Calculated properties

1. gaseous [AlF3]2, name: aluminium trifluoride dimer: G0W0@ωB97X-D3(BJ)//ωB97X-D3(BJ) (remark: not checked against measurements) electron binding energy of occupied level 8, numbered downward from the highest with degenerate levels taken together 20.7 eV, electron binding energy of occupied level 9, numbered downward from the highest with degenerate levels taken together 37.2 eV, electron binding energy of occupied level 10, numbered downward from the highest with degenerate levels taken together 39.3 eV, electron binding energy of occupied level 11, numbered downward from the highest with degenerate levels taken together 40.2 eV
2. gaseous ZnCl(OAc), name: (acetato)chlorozinc: G0W0@ωB97X-D3(BJ)//ωB97X-D3(BJ) (remark: not checked against measurements) electron binding energy of occupied level 8, numbered downward from the highest with degenerate levels taken together 15.0 eV, electron binding energy of occupied level 9, numbered downward from the highest with degenerate levels taken together 16.5 eV, electron binding energy of occupied level 10, numbered downward from the highest with degenerate levels taken together 16.6 eV, electron binding energy of occupied level 11, numbered downward from the highest with degenerate levels taken together 16.6 eV, electron binding energy of occupied level 12, numbered downward from the highest with degenerate levels taken together 18.2 eV, electron binding energy of occupied level 13, numbered downward from the highest with degenerate levels taken together 18.5 eV
3. gaseous ZnBr2, name: zinc dibromide: G0W0@ωB97X-D3(BJ)//ωB97X-D3(BJ) (remark: not checked against measurements) electron binding energy of occupied level 8, numbered downward from the highest with degenerate levels taken together 24.4 eV
4. gaseous SbH2(iPr), name: dihydrido(isopropyl)antimony: G0W0@ωB97X-D3(BJ)//ωB97X-D3(BJ) (remark: not checked against measurements) electron binding energy of occupied level 8, numbered downward from the highest with degenerate levels taken together 15.6 eV, electron binding energy of occupied level 9, numbered downward from the highest with degenerate levels taken together 17.8 eV, electron binding energy of occupied level 10, numbered downward from the highest with degenerate levels taken together 19.5 eV, electron binding energy of occupied level 11, numbered downward from the highest with degenerate levels taken together 22.4 eV, electron binding energy of occupied level 12, numbered downward from the highest with degenerate levels taken together 24.9 eV